Calculated properties

| crystal | case | theory | result |
|---|---|---|---|
| gaseous GaBr3(C2H4)⁺ | doublet, cation of: tribromo(ethylene)gallium | ωB97X-D3(BJ) | min. Ga-Br distance (centre to ligand) 2.221 Å; max. central atom-ligand distance d(Ga-Br) 2.353 Å; min. Ga-C distance (centre to ligand) 2.377 Å; max. central atom-ligand distance d(Ga-C) 2.400 Å; Br-Ga-Br bond angle (min.) 76 deg; maximum Br-Ga-Br angle 127 deg |
| gaseous GaBr3(thf)⁺ | doublet, cation of: tribromo(tetrahydrofuran)gallium | ωB97X-D3(BJ) | min. Ga-Br distance (centre to ligand) 2.221 Å; max. central atom-ligand distance d(Ga-Br) 2.358 Å; Ga–O interatomic distance 1.905 Å; Br-Ga-Br bond angle (min.) 76 deg; maximum Br-Ga-Br angle 127 deg; smallest Br–Ga–O bond angle 106 deg |
| gaseous GaBr3(SMe2)⁺ | doublet, cation of: tribromo(dimethyl sulfide)gallium | ωB97X-D3(BJ) | min. Ga-Br distance (centre to ligand) 2.227 Å; max. central atom-ligand distance d(Ga-Br) 2.371 Å; Ga–S interatomic distance 2.314 Å; Br-Ga-Br bond angle (min.) 75 deg; maximum Br-Ga-Br angle 126 deg; smallest Br–Ga–S bond angle 107 deg |
| gaseous GaBr3(SMe2) | name: tribromo(dimethyl sulfide)gallium | ωB97X-D3(BJ) | min. Ga-Br distance (centre to ligand) 2.292 Å; max. central atom-ligand distance d(Ga-Br) 2.304 Å; Ga–S interatomic distance 2.387 Å; Br-Ga-Br bond angle (min.) 115 deg; maximum Br-Ga-Br angle 119 deg; smallest Br–Ga–S bond angle 101 deg |